DFT results

formula	method	remark	thermochemical threshold at 0 K [eV]
appearance of S⁺ from gaseous PbS2 under electron impact (co-products: PbS + 2 e⁻)	PBE0-D3(BJ)//ωB97X-D3(BJ)	not checked against measurements	12.27